| Formula | Case | Method | Result |
|---|---|---|---|
| stannite CZGeS | +2.4% uniaxial deformation along [001] | MACE-MPA-0+D3(BJ) (machine-learned potential) | E(ε) − E(0) 1.546 meV atom⁻¹; uniaxial stress (tension positive) 1.150 GPa |
| SrC$_{2}$-I | +1% biaxial strain in the (100) plane | LDA | E(ε) − E(0) 1.399 meV atom⁻¹; half-trace of the in-plane stress tensor (compression negative) 1.508 GPa |